r2SCAN+rVV10 predicts that the reaction S(surface) + 1/2 O2(g) → O(surface) + 1/2 S2(g) on monolayer MoS2, after replacing 5.7 S per nm² by O (1.40 nm² cell) (remark: not checked against measurements) has an average reaction energy from zero to this coverage of -0.42 eV.

ωB97X-D3(BJ) gives the gas-phase reaction MoCp2 + HOSiH2OSiH2OH → MoH(OSiH2OSiH2OH)Cp2 (second reactant: a molecular model of a pair of neighbouring silanols; surface modeled: silica) a reaction entropy ΔS$_r$ (298 K, 1 bar) of -225.8 J/(mol K) and a zero-point energy correction to the reaction enthalpy of 10.8 kJ mol⁻¹.

r2SCAN+rVV10 gives tetragonal (P42/nmc) HfO2 with La on 12.5% of the cation sites and compensating vacancies on 3.12% of the O sites (stress-free, one quasi-random Hf28La4O62 cell) (remark: not checked against measurements; the tetragonal cell is distorted, and is tetragonal only on average; nearer to cubic than to tetragonal) a smallest pseudocubic lattice constant of 5.133 Å, an intermediate pseudocubic lattice parameter of 5.137 Å and a longest cell edge in the pseudocubic setting of 5.191 Å.

r2SCAN ΔSCF on r2SCAN+rVV10 geometries predicts that an I atom (in HfI3; bonded to Hf) of reacted HfI4 (split into HfI3 (on Hf and O) and I (on Hf)) on hydroxylated (-111) surface of monoclinic HfO$_2$ with 2.3 terminal and 2.3 bridging OH groups per nm² (coverage 0.76 per nm²) (remark: its lab check passed, but had no case like this; other products may be lower) has an E$_B$(I 3d5/2) (adsorbate-free surface E$_{vac}$ = 0, calibrated to one experimental line) of 624.24 eV.

r²SCAN gives an ordered alloy with Te substituting for 1 of 16 Si atoms in elemental silicon (Fd-3m) (neutral Si15Te cell of symmetry F-43m, in shear on (111) along [11-2], other stresses relaxed) (remark: not checked against measurements; another distortion may set in much earlier; the functionals may not fail in the same way; earlier instabilities weren't tested) a theoretical strength in shear τ$_{th}$ (first local maximum of the Cauchy stress) of 7.64 GPa, an engineering shear strain γ$_m$ corresponding to the stress maximum of 42 % and a change in ideal shear strength relative to the pure host of -19.2 %.

rev-vdW-DF2 gives RuF adsorbed on Ru(0001) precovered with 5.9 N per nm² (1.02 nm² cell) a sum of net atomic Bader charges over the adsorbate of 0.50 e, a change in surface work function after adsorption of 0.13 eV and a maximum harmonic vibrational wavenumber of the adsorbate of 618 1/cm.

harmonic transition-state theory on RPBE//rev-vdW-DF2 gives the reaction MoF5* → MoF4* + F* on Mo(321) (remark: it probably has a faster way to split) a 200 °C forward rate constant, log10(k/s⁻¹) of 12.4, a 300 °C forward rate constant, log10(k/s⁻¹) of 12.4, a 400 °C forward rate constant, log10(k/s⁻¹) of 12.4, a log10 of the site-normalized backward rate constant in s⁻¹ at unit coverages, 300 °C of 0.0 and a reactive sticking coefficient at 300 °C (log10) of 0.0.

transition-state theory on rev-vdW-DF2//r2SCAN+rVV10 gives the reaction Ru(EtCp)2 → C14H17Ru* + H* (by C-H scission; Ru(EtCp)2 = bis(ethylcyclopentadienyl)ruthenium) at a full inhibitor layer of diethyl sulfide (bound by Et2S → C4H9S* + ½ H2; 2.7 per nm²), less one molecule per cell, on clean (111) surface of copper (1.48 nm² cell, gas at 10 Pa) (remark: not checked against measurements; the inhibitors move aside, over an unknown barrier; with estimated vibrations) an activation energy of the reaction from the adsorbed state, from the local Arrhenius slope at 250 °C of 1.32 eV, a log10 of the forward rate constant from the adsorbed state (s⁻¹) at 250 °C of 1.2, a log10(k$_{rev}$/s⁻¹) at 250 °C of 5.2 and a log10 of the reaction probability at 250 °C of -10.0.

ωB97M-V//r2SCAN+rVV10 predicts that the etch step (*Si)SiCl3 → *SiCl + SiCl2(g) (SiCl2 leaving; once the site has reacted with 2 Cl2) on Si0.5Ge0.5(100)-(2×1), with one Cl on each dimer atom (1.22 nm² cell) (remark: r2SCAN+rVV10 missed its lab check on desorption; includes the strain of a crowded layer; one random arrangement of the alloy) has a reaction energy including product desorption of 0.81 eV.

binary-encounter-Bethe (BEB) theory on Hartree-Fock orbitals with an ωB97M-V threshold predicts that gaseous SnMe3(NH2) (name: amidotrimethyltin) (remark: not checked against measurements) has a 10 eV total electron ionisation (EI) cross-section of 0.184 Å², a 12 eV total electron ionisation (EI) cross-section of 0.771 Å², a 15 eV total electron ionisation (EI) cross-section of 2.11 Å², a 20 eV total electron ionisation (EI) cross-section of 5.78 Å², a 30 eV total electron ionisation (EI) cross-section of 10.8 Å² and a 50 eV total electron ionisation (EI) cross-section of 14.8 Å².

LAK on r2SCAN geometries predicts that a Ga atom (neighbours O at 1.82, 1.82, 1.86 and 1.90 Å; nearest metal Zn at 2.93 Å; 6.77 Å from the defect) at an O vacancy holding one H (charge 0; as H on metal; the missing O was bonded to 2 In, 1 Ga and 1 Zn; nearest metals In at 1.9 Å, Zn at 2.0 Å, Ga at 2.6 Å, In at 2.6 Å and Zn at 3.0 Å) in amorphous oxide with a metal composition of In:Ga:Zn = 1:3:6 (remark: not checked against measurements; a learned potential made the glass; the isotropic part lacks core polarization; this form is never the stable one in HSE06) has a ⁶⁹Ga isotropic hyperfine coupling constant of 36.8 MHz, a principal ⁶⁹Ga hyperfine coupling constant of smallest magnitude of 35.6 MHz, a ⁶⁹Ga hyperfine principal value (intermediate in magnitude) of 35.6 MHz and a principal ⁶⁹Ga HFCC (largest in magnitude) of 39.2 MHz.

r²SCAN predicts that substitutional F on the O site in amorphous In-Ga-O (In:Ga = 3:1) (at an O site originally bonded to Ga at 1.93 Å, Ga at 1.93 Å, In at 2.13 Å, Fermi level at the conduction band minimum, against ½F2 and ½O2) (remark: a learned potential made the glass; not checked against measurements; one site in one model; in a larger cell the conduction band may take its electrons) has a formation energy in charge state -1 of 2.57 eV.